With r2SCAN, we obtain for Cu3ScO6 in Cmmm an elastic constant (C44) of 46.3 GPa, an elastic constant (C55) of 62.2 GPa and an elastic constant (C66) of 109 GPa. Calculations on LiRhPtGa in F-43m, No. 216 with r2SCAN yield a states at Fermi level with spin-orbit coupling of 0.27 per eV per atom. With r2SCAN, we obtain for Co3AuSi6 in R-3m, No. 166 a mean Bader basin volume (Co) of 13.0 Å³, a mean Bader basin volume (Au) of 21.8 Å³ and a mean Bader basin volume (Si) of 12.3 Å³. Calculations on Hf2MnGa6 in C2/m, No. 12 with r2SCAN yield a quadrupole coupling size (Mn) of 19.4 MHz and a highest NQR line (Mn) of 5.72 MHz.